Calculated properties

## monoclinic ZrO2 in P21/c, Al on Zr's site next to Ta on Zr's site, charge -1, spin 1/2, about C1 symmetry, nucleus: Ta with 7 O at 2.02 to 2.23 Å, part of the defect and with the most spin
HSE06 hybrid DFT results
remark: transition-metal guests' couplings missed their lab check; much of the isotropic part may be the PAW potential's error; the PAW potential made test molecules' isotropic parts too large; the orbital term is left out, and may be large; the isotropic part lacks core polarization; in a test radical the isotropic part was over 25% off the all-electron value
¹⁸¹Ta hyperfine matrix eigenvalue with the smallest absolute value: -257 MHz
intermediate-magnitude principal value of the ¹⁸¹Ta hyperfine coupling tensor: -451 MHz
¹⁸¹Ta hyperfine tensor principal value of largest magnitude: -492 MHz

## rutile stannic oxide, Ta_{Sn}-Zn_{Sn} associate, charge +1, spin 1, about C1 symmetry, nucleus: Ta with 6 O at 1.86 to 2.09 Å, part of the defect, 4.9 Å from the atom with the most spin
HSE06 hybrid DFT results
remark: transition-metal guests' couplings missed their lab check; the PAW potential made test molecules' isotropic parts too large; the isotropic part lacks core polarization; in a test radical the isotropic part was over 25% off the all-electron value
¹⁸¹Ta hyperfine matrix eigenvalue with the smallest absolute value: -0.28 MHz
intermediate-magnitude principal value of the ¹⁸¹Ta hyperfine coupling tensor: -0.37 MHz
¹⁸¹Ta hyperfine tensor principal value of largest magnitude: -0.54 MHz